We ran r²SCAN on the (1 0 0) AgAsSe surface in P2₁, #4 (Ag termination above As) and found that its isotropic surface stress f (tensile positive) is -0.7 N/m. We ran r²SCAN on the (0 1 0) facet of zirconium copper silicide Zr₂CuSi₄ in Cmcm, #63 (Si termination above Zr) and found that its surface energy per unit area is 1.8 J m⁻².